DFT results

## MoSSe, nanosheet, +1.5% biaxial strain in its plane
DFT-r2SCAN results
remark: doubtful
CBM depth below vacuum: 4.26 eV